Computed values

1. AlMg2CuTe4 [I-42m, #121]: PBEsol+U mean electron mass 0.15 m_e